Computed values

At the Boltzmann equation in PET-OMat, on a structure that the potential relaxed and DFT didn't level, YGdH2S2 (P-6m2, No. 187) (temperature: 300) shows a share of the lattice thermal conductivity that is tunnelling between modes at 300 K by the Boltzmann equation in a learned potential of 0.47 %, a share of the heat-carrying phonons' scattering that is by four-phonon collisions at 300 K by the Boltzmann equation in a learned potential of 5.8 %, a free path beyond which half of the heat is carried at 300 K by the Boltzmann equation in a learned potential of 29.0 nm, a lattice thermal conductivity along a at 300 K by the Boltzmann equation in a learned potential of 12.17 W/(m K), a lattice thermal conductivity along b at 300 K by the Boltzmann equation in a learned potential of 12.17 W/(m K) and a lattice thermal conductivity along c at 300 K by the Boltzmann equation in a learned potential of 6.81 W/(m K).